Calculated properties

## amorphous In-Ga-Zn oxide (In:Ga:Zn = 1:3:2), O atom (bonded to 1 In, 1 Ga and 1 Zn at 1.85 to 2.17 Å), defect-free, quenched sample 1
r²SCAN with semicore states results
remark: such values missed their lab check; a learned potential made the glass
oxygen-17 quadrupolar coupling C_Q: 6.10 MHz

## InGaZnO4 (amorphous, low density, 5.24 g/cm³), O atom (bonded to 1 In, 1 Ga and 1 Zn; 2.87 Å from the defect) at an O vacancy (charge 0; the missing O was bonded to 2 In, 1 Ga and 1 Zn; nearest metals Ga at 1.6 Å, Zn at 1.7 Å, In at 2.5 Å, In at 3.2 Å and Ga at 3.8 Å)
LAK on r²SCAN geometries results
remark: such values missed their lab check; a learned potential made the glass
oxygen-17 quadrupolar coupling C_Q: 4.92 MHz

## amorphous InGaZnO_x (In/Ga/Zn molar ratio 2/1/1), O atom (bonded to 3 In and 1 Ga at 2.02 to 2.31 Å), defect-free, quenched sample 1
r²SCAN with semicore states results
remark: such values missed their lab check; a learned potential made the glass
oxygen-17 quadrupolar coupling C_Q: 2.76 MHz

## amorphous InGaZnO_x (In/Ga/Zn molar ratio 5/1/3), O atom (bonded to 2 In and 2 Zn; 3.45 Å from the defect) at an O vacancy holding one H (charge -1; as H on metal; the missing O was bonded to 1 Ga and 2 Zn; nearest metals In at 1.6 Å, In at 1.8 Å, Zn at 1.9 Å, Zn at 3.5 Å and In at 3.6 Å)
HSE06 on r²SCAN geometries results
remark: such values missed their lab check; a learned potential made the glass; it may ionize in a larger cell; metals trap two of the electrons, and in HSE06 such forms are almost never as stable as charge +1
oxygen-17 quadrupolar coupling C_Q: -2.60 MHz

## amorphous indium-gallium oxide (1:5 In:Ga), O atom (bonded to 1 In and 2 Ga; 2.79 Å from the defect) at an O vacancy holding two H (charge 0; as two H on metals; the missing O was bonded to 1 In and 3 Ga; nearest metals Ga at 2.1 Å, Ga at 2.1 Å, In at 2.3 Å, Ga at 2.8 Å and In at 3.5 Å)
LAK on r²SCAN geometries results
remark: such values missed their lab check; a learned potential made the glass
oxygen-17 quadrupolar coupling C_Q: 5.24 MHz

## amorphous gallium-zinc oxide (1:1 Ga:Zn), O atom (bonded to 2 Ga and 2 Zn; to 1 Ga and 2 Zn without the defect; 3.69 Å from the defect) at an O vacancy (charge +2; the missing O was bonded to 1 Ga and 2 Zn; nearest metals Ga at 1.8 Å, Zn at 2.1 Å, Zn at 2.2 Å, Ga at 3.2 Å and Zn at 3.5 Å)
HSE06 on r²SCAN geometries results
remark: such values missed their lab check; a learned potential made the glass
oxygen-17 quadrupolar coupling C_Q: -4.03 MHz

## glassy Ga2O3, O atom (bonded to 3 Ga; 3.63 Å from the defect) at an O vacancy holding one H (charge -1; as H on metal; the missing O was bonded to 3 Ga; nearest metals Ga at 1.8 Å, Ga at 1.9 Å, Ga at 2.4 Å, Ga at 3.3 Å and Ga at 3.6 Å)
r²SCAN results
remark: such values missed their lab check; a learned potential made the glass; metals trap two of the electrons, and in HSE06 such forms are almost never as stable as charge +1
oxygen-17 quadrupolar coupling C_Q: 7.08 MHz
asymmetry parameter of the nuclear quadrupole interaction: 0.28

## amorphous InGaZnO_x (In/Ga/Zn molar ratio 1/1/2), O atom (bonded to 1 In and 3 Zn at 1.87 to 2.26 Å), defect-free, quenched sample 1
r²SCAN results
remark: such values missed their lab check; a learned potential made the glass
oxygen-17 quadrupolar coupling C_Q: 1.59 MHz
asymmetry parameter of the nuclear quadrupole interaction: 0.79